## gallium nitride, point defect Ga_N, charge -1, spin 1/2, about Cs symmetry, nucleus: Ga with 3 N at 1.97 to 1.98 Å and 1 Ga at 2.20 Å, 2.2 Å from the atom with the most spin
PBEsol on HSE06 geometries results
nuclear quadrupole coupling constant (NQCC) of gallium-69: -24.3 MHz
N↑ − N↓ in the atom's Voronoi cell: 0.018 electrons